First-principles data

Ge$_{7}$In$_{16}$SnTe$_{32}$ (I$\bar{4}$), (123)-oriented surface; r²SCAN (remark: perhaps lowered by a distortion); E$_{surf}$ 0.2 J/m^2
Cd$_{15}$Mg$_{8}$PbS$_{24}$ (P1), (010)-oriented surface; r²SCAN; E$_{surf}$ 0.4 J/m^2
Cu$_{4}$Ge$_{2}$Zr$_{3}$ (P$\bar{6}$2m), (21$\bar{3}$0)-oriented surface; r²SCAN; E$_{surf}$ 2.0 J/m^2
Ag$_{6}$NdZn$_{6}$ (Immm), (031)-oriented surface; r²SCAN; E$_{surf}$ 1.1 J/m^2
Ag16In15GaSe16S16 (C2), (100) surface; r²SCAN (remark: perhaps lowered by a distortion); E$_{surf}$ 0.5 J/m^2
In$_{2}$Te$_{4}$V (P$\bar{3}$m1), (0001)-oriented surface; r²SCAN+rVV10; E$_{surf}$ 0.1 J/m^2
Ge$_{4}$HfSc (Amm2), (113)-oriented surface; r²SCAN; E$_{surf}$ 1.2 J/m^2
Ba3Si4P6 (P21/m), (011) surface; r²SCAN; E$_{surf}$ 0.6 J/m^2
Pt$_{3}$Si$_{2}$Tm (C2/m), (10$\bar{1}$)-oriented surface; r²SCAN; E$_{surf}$ 1.5 J/m^2
beta-Al$_{3}$Y, (10$\bar{1}$1)-oriented surface; r²SCAN; E$_{surf}$ 1.3 J/m^2
Te$_{5}$Zr (Cmcm), (010)-oriented surface; r²SCAN+D4; E$_{surf}$ 0.1 J/m^2
TaTe$_{5}$ (Cmcm), (010)-oriented surface; vdW-DF-cx; E$_{surf}$ 0.2 J/m^2
OZr$_{6}$ (P222$_{1}$), (132)-oriented surface; r²SCAN; E$_{surf}$ 1.9 J/m^2
Pt$_{3}$Sn$_{2}$ (Cmcm), (110)-oriented surface; r²SCAN; E$_{surf}$ 1.1 J/m^2
cubic BaO$_{3}$Ti (Pm$\bar{3}$m), (100)-oriented surface; r²SCAN; E$_{surf}$ 1.1 J/m^2
Ir$_{3}$Ti$_{4}$W (I4/mmm), (001)-oriented surface; r²SCAN; E$_{surf}$ 2.5 J/m^2